Computed values

- LaLuCo2Si2 (#74), under uniaxial strain of -2.4% in the [100] direction: DFT (r2SCAN) (remark: doubtful: two programs disagree under PBEsol) uniaxial stress (tension positive) -5.309 GPa
- SnPb3F4Br4 (#8), under uniaxial strain of +1.6% in the [010] direction, other dimensions fixed: r2SCAN+rVV10 uniaxial stress (tension positive) 1.022 GPa
- Ti5Pd (Cmmm), +3% uniaxial strain along [100]: MEAM (force field) uniaxial stress (tension positive) 2.722 GPa